formula  symmetry  system  functional  remark  result
NbAl3  I4/mmm  P trapped at a vacancy of Al, lowest-energy Al site, P coordinated by 8 Al and 4 Nb  r2SCAN  -  shortest P-Al distance 2.71 Å; shortest P-Nb distance 2.79 Å; distance of P from the nearest ideal Al site (a vacated one) 0.00 Å
second intermediate in the aqueous cleavage of the Si-O bond of SiF3-OGa(OH)2(H2O) (a cluster model of a silicate of Ga) by water  -  3 further explicit waters, in pure water, associative path; at this point: adduct  B3LYP-D4/C-PCM  -  Si-O distance (bond to the leaving group) 1.714 Å
SiH3* → SiH2* + H* on Pt(111)  -  -  RPBE//rev-vdW-DF2  not checked against measurements  reaction energy (each species adsorbed separately) -0.90 eV
clean W(110)  -  surface W atom (bonded to H and 10 W; level with the adsorbate-free surface's top heavy atom) beside intact adsorbed Ta(NMe2)5, θ = 0.88 nm⁻²  r²SCAN on r²SCAN+rVV10 geometries  partly dissociated, with a bond stretched by over 18%; at best metastable, as a reacted form is lower  Bader charge of W (ground state) 0.02 e; Bader charge of W (with the core hole, counting its charge) -0.56 e
amorphous multicomponent oxide with In, Ga and Zn cations in a mole ratio of 1:2:1  -  hydroxyl's O at interstitial H (charge +1)  LAK ΔSCF on r²SCAN geometries  a learned potential made the glass; some sites include a lasting rearrangement of the glass  scatter (1σ) of the core-level O 1s binding-energy shift (over 32 sites) 0.43 eV
wurtzite AlN  -  Si–vacancy complex (Si_Al–V_N), spin magnetic moments of 1 and 0 μB in charge states +3 and +2, respectively, metastable in charge state +3  HSE06 + one-dimensional multiphonon theory  one charge is never the lowest (negative U); the pair isn't bound at some charges; the repulsion is overstated; such values missed their lab check badly, and real capture can be far faster  direct multiphonon capture cross-section at 300 K (hole capture at charge +2) 1.5e-23 cm²; direct multiphonon capture cross-section at 450 K (hole capture at charge +2) 1.9e-22 cm²; direct multiphonon capture coefficient at 300 K (hole capture at charge +2) 1.4e-16 cm³/s; activation energy of the capture cross-section near 300 K (hole capture at charge +2) 0.18 eV
Co(CO)3(NO) adsorbed on the (100) face of CoSi terminated by both cobalt and silicon and already bearing 13.7 silicon adatoms per square nanometer  -  cell cross-section 1.17 nm^2  r²SCAN+rVV10//rev-vdW-DF2  the same calculation in rev-vdW-DF2 missed its lab check on clean surfaces; an adsorbed state may be short-lived; a pose with a barely broken bond is lower; it may split as it lands; the clean surface was searched harder than the layer; the slab's lower magnetic state isn't used  change in adsorption energy from the clean surface (positive if weaker) 0.28 eV
α-BeO  -  B–Li complex (B_Be–Li_Be), lowest formation energy configuration for each q  HSE06  not checked against measurements  relaxation volume (charge +1, Fermi level at the valence band top) 2.9 Å³; relaxation volume (charge +1, Fermi level at the conduction band bottom) 10.9 Å³; slope of the formation energy with tensile biaxial strain in the (001) plane (charge +1, Fermi level at the valence band top) -17 meV/%; slope of the formation energy with tensile strain under uniaxial stress along [100] (charge +1, Fermi level at the valence band top, minimum over orientations) -21 meV/%; slope of the formation energy with tensile strain under uniaxial stress along [100] (charge +1, Fermi level at the valence band top, maximum over orientations) 18 meV/%
cleavage by aqueous HF of the Si–N bond of SiF2-NH in cyclic SiF2NH(SiH2NH), a cluster model for silicon nitride  -  3 extra explicit H2O, [etchant] = 1 M, associative alternative to the lowest pathway found  LC-ωPBE-D3(BJ)/SMD//B3LYP-D4  this method missed its lab check; ωB97M-V's Si-N barriers are far below those from measured etch rates  Gibbs energy barrier at 25 °C (largest rise from the reactants or any minimum reached first) 40.0 kJ/mol
gaseous AsMe2(NEt2)⁺  -  doublet, cation of: (diethylamino)dimethylarsine  ωB97X-D3(BJ)  -  As-C distance (center to ligand) 1.930 Å; As-N distance 1.820 Å; C-As-C angle 104 degrees; C-As-N angle 103 degrees
amorphous In-Ga-O with In:Ga = 1:2  -  O atom (neighbours Ga at 1.82 Å (which has 4 O), Ga at 1.94 Å (5 O), Ga at 1.96 Å (5 O); 2.17 Å from the defect) at an O vacancy (charge +2; the missing O was bonded to 2 In and 1 Ga; nearest metals Ga at 2.1 Å, In at 2.2 Å, In at 2.4 Å, Ga at 2.9 Å and Ga at 3.4 Å)  LAK with a full core hole on r²SCAN geometries  such values missed their lab check; a learned potential made the glass  shift of the onset of the O K-edge absorption (relative to the same atom without the defect) 0.22 eV; shift of the centroid of the O K-edge absorption (relative to the same atom without the defect) -0.04 eV
luzonite Ga0.75Al0.25As  P-43m  Ar at an interstitial site (Ar_i), chemically ordered alloy, growth conditions giving the lowest formation energy, Δμ(Ar) = 0 eV with respect to elemental Ar  r²SCAN with HSE06 band edges  a lower state may be missing; not checked against measurements  formation energy with Fermi level at valence band top (charge +1) 4.82 eV; formation energy with Fermi level at valence band top (charge 0) 4.72 eV; formation energy with Fermi level in mid gap 4.72 eV
zircon-type HfSiO4  -  substitutional N impurity at the O site (N_O), spin magnetic moments of 2 and 1 μB in charge states +3 and +2, respectively, metastable in charge state +2  HSE06  one charge is never the lowest (negative U); the same atoms are lower as another defect; the spin is unsure; such values missed their lab check  emission width at 0 K (electron capture at charge +3) 0.64 eV
gaseous Mo(CH3S)Cl3  -  -  ωB97M-V//ωB97X-D3(BJ)  the singlet is spin-contaminated, so the true gap may be twice this  energy of the singlet relative to the triplet 25.0 kJ/mol
the aqueous equilibrium [Hf(C3H2O4)(OH)4]²⁻ + C3H4O4 ⇌ [Hf(C3H2O4)2(OH)2]²⁻ + 2 H2O  -  ligand, in any protonation state: malonate  LC-ωPBE-D3(BJ)/SMD//B3LYP-D4 with no outer waters  not checked against measurements, and ωB97M-V/SMD's mean absolute error on binding constants is 9.3 log units  log10 of the equilibrium constant at 25 °C 15.9
amorphous In-Zn-O with In:Zn = 1:1  -  O atom (bonded to 3 In and 1 Zn at 2.04 to 2.28 Å), quenched, defect-free, sample ID 7  r2SCAN  such values missed their lab check; a learned potential made the glass  quadrupole coupling C_Q of ¹⁷O 2.16 MHz; field-gradient asymmetry η 0.74